Simulation summary

Crystal; Space group; Functional; Remark; Result; experimental value
LuSCl; Pbcn; r2SCAN+D4; -; calculated minimum direct band gap 3.25 eV; -
CaSO4·2H2O; C2/c; r2SCAN; -; calculated minimum direct band gap 6.23 eV; -
Ag2PbBr4; I4/mmm; r2SCAN; -; calculated minimum direct band gap 2.28 eV; -
Rb2LiAlH6; Fm-3m; HSE06; -; calculated minimum direct band gap 3.81 eV; -
Sr3B2Se6; R-3c; HSE06; -; calculated minimum direct band gap 3.03 eV; -
NaMgPO4 (sodium magnesium orthophosphate); P21/c; r2SCAN; -; calculated minimum direct band gap 5.34 eV; -
In3SeCl7; P3m1; HSE06+D3; -; "calculated minimum direct band gap 3.82 eV; ρ_calc 3.92 g cm⁻³; formation energy with respect to competing phases 25 meV/atom"; -
Na3In(PO4)2; P21/c; HSE06; -; calculated minimum direct band gap 5.64 eV; -
Li2Tm3PS4; R3m; HSE06; 4f levels left out; calculated minimum direct band gap 2.56 eV; -
KIrTe2; R-3m; HSE06; -; calculated minimum direct band gap 1.73 eV; -
Ca2MgSi3N6; P1; PBE; -; calculated minimum direct band gap 3.44 eV; -
SrS3 (strontium trisulfide); P-421m; HSE06; -; calculated minimum direct band gap 2.57 eV; -
Li6NBr3; R-3; HSE06+D3; -; "calculated minimum direct band gap 3.87 eV; ρ_calc 3.02 g cm⁻³; formation energy with respect to competing phases 51 meV/atom"; -
CaGeP2S6; P21; HSE06; -; calculated minimum direct band gap 3.07 eV; -
HP-bismuth sesquioxide; -; HSE06; -; calculated minimum direct band gap 2.58 eV; Bi2O3 (β, tetragonal, P-421c): band gap = 2.58 eV
Zn2ScGaO5; R3m; HSE06; -; "calculated minimum direct band gap 3.86 eV; ρ_calc 5.25 g cm⁻³; formation energy with respect to competing phases 28 meV/atom"; -